First-principles data

Task: estimate the EAM (force field) result for CoAgAl [P3m1].
Answer: mean atomic volume 14.9 A^3/atom

Q: What does GGA-PBE give for Pt4GeSi3 [Pm] (uniaxial [100] strain of +1.2%)?
A: The mean atomic volume is 15.9 A^3/atom.

Q: What does RPBE give for BaPbTi2O6 [P4/mmm]?
A: The mean atomic volume is 13.1 A^3/atom.

Task: estimate the MACE-MPA-0 (machine-learned potential) result for Sr2HfSnO6 [P4/mmm].
Answer: mean atomic volume 14.0 A^3/atom